DFT results

1. filled skutterudite ThOs4As12: r2SCAN Os-site Vzz 11.0 ×10²¹ V/m², EFG asymmetry parameter η at the Os site 0.00, Os NQCC (absolute value) 229 MHz, position of the highest-frequency peak in the osmium NQR spectrum 115 MHz
2. Ni3Pd3Pt in R-3, no. 148: r2SCAN Pt-site Vzz -1.00 ×10²¹ V/m², EFG asymmetry parameter η at the Pt site 0.00
3. AuGa4S7 in Pmn2_1, no. 31: r2SCAN+rVV10 Au-site Vzz -32.1 ×10²¹ V/m², EFG asymmetry parameter η at the Au site 0.90, Au NQCC (absolute value) 425 MHz, position of the highest-frequency peak in the gold NQR spectrum 240 MHz
4. Nb2Cr2C3 in C2/m: r2SCAN + spin-orbit coupling Cr orbital moment for magnetization along [0.18 0 1] 0.005 μ_B, orbital magnetic moment of niobium with spins along the b axis 0.004 μ_B, orbital magnetic moment of chromium with spins along the b axis 0.002 μ_B
5. LaMg3Pt in P2_1/m, no. 11: r2SCAN EFG asymmetry parameter η at the La site 0.23, Pt-site Vzz 27.7 ×10²¹ V/m², EFG asymmetry parameter η at the Pt site 0.71
6. MnCrS4 in P2/m, no. 10: r2SCAN + spin-orbit coupling orbital magnetic moment of manganese with spins along the b axis 0.003 μ_B, Mn orbital magnetic moment (spin quantization axis along [301]) 0.002 μ_B, Cr orbital magnetic moment (spin quantization axis along [301]) -0.018 μ_B
7. La2CuSi2 in C2/m: r2SCAN enthalpy of formation -0.71 eV atom⁻¹
8. CdGa4As4Se in R3m: r2SCAN + spin-orbit coupling (remark: The undoped crystal's own electrons and holes change the coefficient by 10 μV/K or more up to 10¹⁸ per cm³ at 900 K, and the second set's often at heavier doping and lower temperature too. Those values hang on the gap, and on giving electrons and holes the same relaxation time. r2SCAN usually makes a gap too narrow. HSE06 gives these bands a gap of 1.04 eV) undoped Seebeck coefficient α at 300 K (scattering rate ∝ DOS) -1075 μV K⁻¹
9. BaDyFe2O5 in Pmma, no. 51: r2SCAN Néel temperature excluding 4f moments 359 K, bandwidth of the spin-wave dispersion 82 meV, speed of the fastest magnons 32 km/s, spin-wave velocity along the slowest direction 9.3 km/s
10. IO2F (iodyl fluoride) in P2_12_12_1, no. 19: r2SCAN+rVV10 1D u_rms(I) at 0 K 0.036 Å, 1D u_rms(O) at 0 K 0.064 Å, 1D u_rms(F) at 0 K 0.070 Å
11. ordered PbZr0.5Ti0.5O3 in R3m, no. 160, W-on-Ti substitution, optimal growth conditions for forming the defect: r2SCAN with HSE06 band edges E_form at the VBM (q = +2) -4.49 eV, E_form at the VBM (q = 0) 1.94 eV, E_form at the VBM (q = -1) 5.36 eV
12. tetragonal barium titanate, Ru-on-Ti substitution, optimal growth conditions for forming the defect: r2SCAN with HSE06 band edges (remark: By its imaginary polar vibration the perfect crystal would distort at 0 K, and these numbers are for the undistorted form) E_form at the VBM (q = +1) -1.77 eV, E_form at the VBM (q = 0) 0.23 eV, E_form at the VBM (q = -1) 2.44 eV, E_form at the VBM (q = -2) 4.84 eV
13. AgPuH2Cl8 in P-1, no. 2: r2SCAN+rVV10 shifted to the HSE06 gap 589 nm absorption coefficient due to k-conserving transitions 2.6 per μm
14. Gd3IrGa2AlGe2 in Amm2, 193Ir Mössbauer spectrum: r2SCAN nuclear quadrupole splitting of Ir -1.19 mm/s, Ir-site Vzz -7.72 ×10²¹ V/m², EFG asymmetry parameter η at the Ir site 0.00
15. Sr2IrO4 (distrontium iridium tetroxide) in I4_1/acd, no. 142: r2SCAN paramagnetic Curie temperature θp 313 K; vs expt.: Curie-Weiss temperature 236 K (temperature-independent susceptibility subtracted)
16. ordered In0.5Ga1.5O3 in P-1, no. 2, Fe-on-Ga substitution, Wyckoff position 2i (0.42, 0.69, 0.82): r2SCAN with HSE06 band edges classical nonradiative multiphonon (NMP) barrier for electron capture in charge state +1 0.56 eV
17. Tb3WO6(BO3) in P6_3, no. 173, W vacancy: r2SCAN with HSE06 band edges (remark: further charges may be stable; 4f levels left out) E(+4/+3) - E_VBM 0.62 eV
18. La3ONS2 in C2/m, no. 12, F-on-S substitution, Wyckoff position 4i (0.37, 0, 0.52), at the chemical potential limit that most favours the defect: r2SCAN with HSE06 band edges (remark: further charges may be stable) E_form at the VBM (q = +1) -1.74 eV
19. CuHg2AlSe4 in I-4, no. 82, antisite Cu on the Hg sublattice, Wyckoff site 2b, x = 0, y = 0, z = 0.5: DD-RSH-CAM acceptor ionization energy (0/−1) 0.71 eV, E_CBM - E(0/−1) 0.51 eV
20. IrSb2 in Pnnm, no. 58, 193Ir Mössbauer resonance: r2SCAN nuclear quadrupole splitting of Ir 3.90 mm/s, Ir-site Vzz 24.9 ×10²¹ V/m², EFG asymmetry parameter η at the Ir site 0.31
21. full-Heusler Ru2CrAl in Fm-3m, no. 225: r2SCAN + spin-orbit coupling orbital moment per Cr atom (M ∥ a) 0.005 μ_B
22. Ba2Zn3Si4 in C2/m, no. 12: r2SCAN second-order elastic constant C44 27.0 GPa, second-order elastic constant C25 5.4 GPa
23. 51R-SiC in R3m, electrons: HSE06 + spin-orbit coupling S (900 K, doping 1e+18 cm⁻³) -664 μV K⁻¹, S (900 K, doping 1e+19 cm⁻³) -466 μV K⁻¹, S (900 K, doping 1e+20 cm⁻³) -271 μV K⁻¹, S (900 K, doping 1e+21 cm⁻³) -99 μV K⁻¹
24. K2AmTeO6 in Fm-3m, no. 225: r2SCAN magnetic moment 0.50 μ_B/atom
25. MgPtAg in C2/m, no. 12: r2SCAN EFG asymmetry parameter η at the Ag site 0.08
26. ScAu2Zn in P4/mmm, no. 123, 197Au Mössbauer resonance: r2SCAN nuclear quadrupole splitting of Au -0.80 mm/s, Au-site Vzz -7.56 ×10²¹ V/m², EFG asymmetry parameter η at the Au site 0.00
27. KCu2(SO4)2(OH)2 in C2/m, no. 12: r2SCAN valence-band separation Ev1 − Ev2 within the VBM spin channel 0.41 eV, splitting between the highest spin-up and highest spin-down valence states 0.12 eV
28. Ba2Si3O8 (dibarium trisilicate) in P2_1/c, no. 14, vanadium-on-Si substitution, atomic position 4e: 0.15, 0.18, 0.39: r2SCAN with HSE06 band edges ZPL energy for hole capture by the 0 charge state 3.31 eV, Franck–Condon shift for hole capture at charge 0 1.38 eV, mean phonon energy Eph for capture of a hole by the 0 charge state 77 meV, emission maximum assuming radiative hole capture by a center of charge 0 1.93 eV, full width at half maximum of the emission band at 300 K for hole capture at charge 0 0.81 eV
29. Mn4Co3Pt in Pmmm, no. 47: r2SCAN Pt-site Vzz 16.0 ×10²¹ V/m², EFG asymmetry parameter η at the Pt site 0.15
30. cubic PbSe(100)/tetragonal InGaAs2(100) [zincblende (110)] interface: r2SCAN+rVV10 with HSE06 band edges (remark: this method missed its lab check) ΔEv (PbSe relative to InGaAs2) 0.06 eV, ΔEc (PbSe relative to InGaAs2) -0.35 eV
31. Zr3Co in Cmcm, no. 63: r2SCAN + spin-orbit coupling magnetocrystalline anisotropy constant 0.17 MJ/m³, MAE 0.084 meV per magnetic atom
32. Ba3NiO4 in R-3, no. 148: r2SCAN+U shifted to the HSE06 gap direct absorption edge (α = 1 μm⁻¹) 3.68 eV, calculated absorption onset relative to the band gap 0.09 eV, direct absorption edge (α = 10 μm⁻¹) 3.89 eV, 589 nm absorption coefficient due to k-conserving transitions 0.00 per μm, ideal solar cell efficiency for a 0.5 μm thick absorber with direct absorption only 0.7 %